r²SCAN+U gives Ba4Co6O13 (space group I-43m) a magnetization M of 0.00 Bohr magnetons per atom.
r²SCAN+rVV10 predicts that AgBaLaTe3 (space group Cmcm) has a shear modulus of elasticity of 15 GPa and a modulus of elasticity in tension of 39 GPa.
r²SCAN+U gives NiMn2F6 (space group P2/m) a maximum magnetic moment on an individual atom of 4.26 Bohr magnetons, a volume magnetization μ_0M of 0.84 T and an energy of the lowest non-ferromagnetic order relative to the ferromagnetic state of -23 meV per magnetic atom.
r2SCAN predicts that La3ScO6 (space group R3) has a magnetization M of 0.00 Bohr magnetons per atom.
r²SCAN, with a core hole gives CsLiF2 (space group C2/c) (element: Cs) a site-averaged cesium 3d5/2 XPS binding energy calculated with a core hole of 721.92 eV and a site-to-site spread in Cs 3d5/2 binding energy (max − min) of 0.00 eV.
r²SCAN+rVV10 predicts that BaCrSb (space group P4/nmm) has a volume of 30.1 A^3/atom.
r²SCAN+rVV10 predicts that CsInSnTe4 (space group I-4) has a density ρ of 4.73 g/cm^3 and a cohesive energy of 2.95 eV per atom.
HSEsol predicts that Rb2PtBr5 (space group P4/mmm) has a density ρ of 4.57 g/cm^3.